Computed values

Q: What does hybrid DFT (HSE06) give for triclinic Ba5Ti2N6 (space group P-1)?
A: The computed electronic band gap is 2.41 eV.

Q: What does DFT (r2SCAN) give for TiV2O7 (space group Pa-3)?
A: The V/N is 15.7 Å^3/atom.

Q: What does DFT (r2SCAN) give for cubic LaAl3Sn2O8 (space group Pn-3m)?
A: The E_f is -2.78 eV per atom.

Task: estimate the r²SCAN+rVV10 result for orthorhombic Sr3Ca6Sn2GeS12 (space group Pmm2).
Answer: crystal density 3.44 g/cm³, formation energy ΔE_cp relative to the most competing phases 53 meV/atom and atomization energy per atom 4.73 eV per atom

Q: What does Boltzmann equation in r²SCAN+U give for double perovskite barium manganese tungstate (space group Fm-3m) (temperature: 300)?
A: The mean phonon Γ/ω at 300 K (r2SCAN+U BTE) is 2.23 % and the relative contribution of phonon coherences to the lattice thermal conductivity at 300 K (BTE, r2SCAN+U) is 7.88 %.

Task: estimate the DFT (r2SCAN) result for monoclinic Ac2Si2O7 (space group P21/c).
Answer: magnetic moment 0.00 μB/atom

Task: estimate the DFT (r2SCAN) result for monoclinic GeTeO5 (space group C2/c).
Answer: G-modulus 48 GPa and Young's modulus E 122 GPa

Q: What does r²SCAN, from the optical spectrum give for trigonal La2AcPo3 (space group P-3m1)?
A: The plasma frequency of the conduction electrons is 4.40 eV.

Task: estimate the r²SCAN+U result for Cs12Cu5V6O24 (space group C2/m).
Answer: G-modulus 8 GPa and Young's modulus E 22 GPa

Task: estimate the hybrid DFT (HSE06) result for Hg2Ga4GeSiP8 (space group Pm) (temperature: 300, grain: 50).
Answer: lattice part of the thermal conductivity parallel to c at 300 K (Boltzmann transport theory, HSE06 hybrid DFT) 11.30 W/(m·K) and ratio of polycrystalline to single-crystal lattice thermal conductivity for 50 nm grains at 300 K in HSE06 23 %

Q: What does DFT (r2SCAN) give for the (001) facet of tetragonal ordered Ga0.5Al0.5Sb (space group P-4m2)?
A: The specific surface energy is 0.72 J m⁻².

Q: What does DFT (r2SCAN) give for the (0001) facet of rhombohedral In6MoO12 (space group R-3)?
A: The specific surface energy is 0.72 J m⁻².

Q: What does r²SCAN+rVV10 give for rhombohedral AgBi5Te2 (space group R-3m)?
A: The magnetic moment is 0.00 μB/atom.

Task: estimate the HSEsol result for HfSi (space group F-43m).
Answer: magnetic moment 0.00 μB/atom

Q: What does isotropic Eliashberg theory in r²SCAN give for monoclinic ScNb5C6 (space group C2/m) (spin-orbit: if heavy)?
A: The T_c from the isotropic Eliashberg equations using r2SCAN with any SOC correction applied is 7.9 K.

Task: estimate the hybrid DFT (HSE06) result for Hf2SnO6 (space group Pbcn).
Answer: E_f -2.96 eV per atom